Computed values

RbLiGeF₆ [#149], +2.4% shear, axes [0001] and [11̄00] by r2SCAN+D3(BJ) -> mean electronic dielectric constant ε∞ 1.866, n_avg (long-wavelength limit, mean over directions) 1.366
RbO2Cl [Cmcm], on the lattice of KO2Cl by LDA -> mean electronic dielectric constant ε∞ 2.818, n_avg (long-wavelength limit, mean over directions) 1.679
chalcopyrite silver aluminium diselenide [#122], uniaxially strained by -1% along [001] by PBEsol (remark: doubtful) -> mean electronic dielectric constant ε∞ 7.380, n_avg (long-wavelength limit, mean over directions) 2.716; vs lab value: unstrained AgAlSe2 (chalcopyrite, I-42d): refractive index 2.47
ordered Mo₀.₅W₀.₅O₃ [#85] by PBEsol (remark: doubtful) -> mean electronic dielectric constant ε∞ 7.753, n_avg (long-wavelength limit, mean over directions) 2.784
Sc3CuO6 [P-1], +3% biaxial strain in the (010) plane, other dimensions held by r2SCAN+D3(BJ)-ATM (remark: doubtful) -> mean electronic dielectric constant ε∞ 6.109, n_avg (long-wavelength limit, mean over directions) 2.472
Al₆P₃As₂Sb [#25] by PBEsol (remark: doubtful) -> mean electronic dielectric constant ε∞ 9.403, directionally averaged lattice thermal conductivity κL at 300 K 26.02 W/(m·K), mean phonon thermal conductivity κph at 300 K, excluding phonon-isotope scattering 26.19 W/(m·K), n_avg (long-wavelength limit, mean over directions) 3.067
Al₃GaP₂Bi₂ [#5] by PBEsol (remark: doubtful) -> mean electronic dielectric constant ε∞ 14.16, n_avg (long-wavelength limit, mean over directions) 3.763
Zn₆S₃TeSe₂ [#5] by PBEsol -> mean electronic dielectric constant ε∞ 7.099, n_avg (long-wavelength limit, mean over directions) 2.664
ScCuSe2 [P-421m], on the lattice of ScCuS2 by PBEsol (remark: doubtful) -> mean electronic dielectric constant ε∞ 14.32, n_avg (long-wavelength limit, mean over directions) 3.784
Mg₂AgGaTe₄ [#121] by PBEsol (remark: doubtful) -> mean electronic dielectric constant ε∞ 8.016, n_avg (long-wavelength limit, mean over directions) 2.831
LiHg₂AlSe₄ [#82], biaxially strained by +2% in the (110) plane by PBEsol (remark: doubtful) -> mean electronic dielectric constant ε∞ 8.062, n_avg (long-wavelength limit, mean over directions) 2.839
Au₃TaSe₂Te₂ [#35] by PBEsol (remark: doubtful) -> mean electronic dielectric constant ε∞ 9.649, directionally averaged lattice thermal conductivity κL at 300 K 1.594 W/(m·K), mean phonon thermal conductivity κph at 300 K, excluding phonon-isotope scattering 1.597 W/(m·K), n_avg (long-wavelength limit, mean over directions) 3.106